DFT results

ZrWSn₂Se₈ [C2/m] by BEEF-vdW -> formation energy -0.51 eV per atom
KLiBe₂Bi₂ [P3̄m1] by PET-MAD-S 1.6 (machine-learned potential) -> formation energy -0.16 eV per atom
HfNb₂TaC₄ [Pmmm] by PET-MAD-S 1.6 (machine-learned potential) -> formation energy -0.83 eV per atom
Zn₄CdS₅ [I4̄m2] by PET-OMAD-S (machine-learned potential) -> formation energy -0.78 eV per atom
V4Te7Se [P3m1] by rVV10 -> formation energy -0.31 eV per atom
Zr₂Ti₃WC₆ [P4/mmm] by r2SCAN+SOC -> formation energy -0.80 eV per atom
MgZnO2 [P3m1] by DFT-PBEsol -> formation energy -2.08 eV per atom
Ta₃NbSb₄O₄ [P1] by DFT (LDA) (remark: doubtful: it includes the strain energy of another functional's geometry) -> formation energy -1.31 eV per atom
Na4Br3I [I-42m] by r2SCAN+D3(BJ)-ATM (remark: doubtful: it includes the strain energy of another functional's geometry) -> formation energy -1.77 eV per atom
Na₄SeS₃ [P3m1] by DFT-r2SCAN -> formation energy -1.01 eV per atom
Tl₂In₃Cl₂Br₃ [Cm] by r2SCAN+rVV10 -> formation energy -0.96 eV per atom
PdGeSe₄ [P2/m] by DFT (LDA) -> formation energy -0.25 eV per atom
BeHg₄S₄Te [R3m] by DFT-PBEsol -> formation energy -0.23 eV per atom
LaAuOSe [P4/nmm] by r2SCAN+D3(BJ) -> formation energy -2.08 eV per atom
BaAu2Te2 [I4/mmm] by TM -> formation energy -0.61 eV per atom
Ca₃SnTe₄ [I4̄2m] by DFT-PBEsol -> formation energy -0.99 eV per atom